Simulation summary

| Compound | Case | Method | Remark | ²H NMR quadrupolar coupling parameter C_Q [MHz] | Asymmetry parameter of the nuclear quadrupole interaction |
|---|---|---|---|---|---|
| amorphous InGaZnO$_{4}$ | H atom (neighbours Ga at 1.59 Å (which has 3 O), Zn at 1.88 Å (4 O); nearest O at 2.59 and 2.79 Å) at an O vacancy holding one H (charge -1; as H on metal; the missing O was bonded to 1 In, 1 Ga and 1 Zn; nearest metals Ga at 1.8 Å, Zn at 2.1 Å, In at 2.6 Å, Zn at 2.7 Å and Zn at 3.3 Å) | HSE06 on r²SCAN geometries | such values missed their lab check, which had only other elements; a learned potential made the glass; it may ionize in a larger cell; metals trap two of the electrons, and in HSE06 such forms are almost never as stable as charge +1; includes a lasting rearrangement of the glass | 0.076 | 0.27 |